DFT results

The (010) surface of GaAl2P3 (Cc, monoclinic) (17.5 Å film) was studied in PBE, where its mean NN distance equals 2.366 Å, its geometric slab thickness excluding atomic radii equals 15.95 Å and its shortest interatomic contact equals 2.335 Å.
Within PBE, the (010) surface of Sr4In2PN (Amm2, orthorhombic) (5.9 Å film) is found to have a mean NN distance of 2.769 Å, a geometric slab thickness excluding atomic radii of 4.491 Å and a shortest interatomic contact of 2.382 Å.
Within PBEsol, the (010) surface of IrCu3Al5 (Imm2) (19.5 Å film) is found to have a mean NN distance of 2.485 Å, a geometric slab thickness excluding atomic radii of 17.68 Å and a shortest interatomic contact of 2.441 Å.
Within PBE, the (110) surface of MoCoSi (F-43m, cubic) (3.9 Å film) is found to have a mean NN distance of 2.263 Å, a geometric slab thickness excluding atomic radii of 2.026 Å and a shortest interatomic contact of 2.223 Å.
Within PBE, the (010) surface of GaAlSb2 (Cm) (8.2 Å film) is found to have a mean NN distance of 2.770 Å, a geometric slab thickness excluding atomic radii of 6.125 Å and a shortest interatomic contact of 2.698 Å.
Within PBEsol, the (0001) surface of hcp Li (P63/mmc, hexagonal) (20.0 Å film) is found to have a mean NN distance of 2.997 Å, a geometric slab thickness excluding atomic radii of 17.16 Å and a shortest interatomic contact of 2.950 Å.
The (100) surface of Ti2Mo2CN (I-4m2, tetragonal) (6.3 Å film) was studied in PBEsol, where its mean NN distance equals 2.003 Å, its geometric slab thickness excluding atomic radii equals 4.587 Å and its shortest interatomic contact equals 1.962 Å.
Within PBEsol, the (0001) surface of ScZn3 (P63/mmc, hexagonal) (8.6 Å film) is found to have a mean NN distance of 2.682 Å, a geometric slab thickness excluding atomic radii of 6.566 Å and a shortest interatomic contact of 2.613 Å.